Calculated properties

| compound | symmetry | case | lab value | theory | remark | formation energy [eV/atom] |
|---|---|---|---|---|---|---|
| LuScPt2Bi2 | R3m | - | - | r2SCAN | doubtful: it includes the strain energy of another functional's geometry | -1.08 |
| Bi4S3Te3 | C2/m | - | - | LDA | - | -0.25 |
| ordered AlP0.125As0.875 | Cm, No. 8 | - | - | r2SCAN | - | -0.65 |
| chalcopyrite copper indium ditelluride | - | - | formation enthalpy -107.1 kJ/mol | PET-OMat-S (machine-learned potential) | - | -0.28 |
| GaAlS3 | Cc, No. 9 | - | - | r2SCAN | - | -1.04 |
| α-GeSe | Pnma | - | formation enthalpy -50.3 kJ/mol (298.15 K) | PBE | doubtful: it includes the strain energy of another functional's geometry | -0.23 |
| IrAsI | P3m1 | sheet, 1 layer | - | PBE+D3(BJ) | - | 0.11 |
| K2NaTaNb2O9 | Pm, No. 6 | - | - | MACE-MPA-0+D3(BJ) (machine-learned potential) | - | -2.71 |
| HfVO4 | Pmc21, No. 26 | - | - | LAK | doubtful: it includes the strain energy of another functional's geometry | -3.18 |
| hexagonal tungsten mononitride | P-6m2, No. 187 | - | formation enthalpy -24.5 kJ/mol (δ, WC-type, 298 K) | PBE | doubtful: it includes the strain energy of another functional's geometry | -0.10 |
| ordered Zn0.6Cd0.4S0.8Te0.2 | Imm2, No. 44 | - | - | PBEsol | - | -0.64 |
| ordered InSe0.5S0.5 | P-3m1, No. 164 | - | - | rSCAN | doubtful: it includes the strain energy of another functional's geometry | -0.67 |
| PdNb2O3S3 | Cm, No. 8 | - | - | LDA | doubtful: it includes the strain energy of another functional's geometry | -1.68 |
| InGaAlAs3 | Pmm2, No. 25 | - | - | RPBE | doubtful: it includes the strain energy of another functional's geometry | -0.32 |
| CuNiZn2Al8 | P422, No. 89 | - | - | PET-OMat-S (machine-learned potential) | - | -0.13 |
| RuIr | R-3m, No. 166 | - | - | PBEsol | doubtful: it includes the strain energy of another functional's geometry | 0.01 |
| ordered Sn0.75Ge0.25SSe | - | two-dimensional (2D) nanosheet | - | PBEsol | - | -0.30 |
| YSc2InGa2N6 | Cm, No. 8 | - | - | PBEsol | - | -0.93 |
| CsNa2BO3 | Pmmn, No. 59 | - | - | PBEsol | doubtful: it includes the strain energy of another functional's geometry | -1.98 |
| KNaGa3 | I4/mmm, No. 139 | - | - | vdW-DF-cx | - | -0.16 |
| ordered Sc0.8Al0.2N | Immm, No. 71 | - | - | PET-OMAD-S (machine-learned potential) | - | -1.89 |
| CsKAgSbCl6 | F-43m, No. 216 | - | - | r2SCAN | doubtful: it includes the strain energy of another functional's geometry | -1.46 |
| ordered PdSi0.25Ge0.75 | P21/m, No. 11 | - | - | r2SCAN | - | -0.44 |
| Zr3Se2S4 | - | sheet | - | PBE | doubtful: it includes the strain energy of another functional's geometry | -1.50 |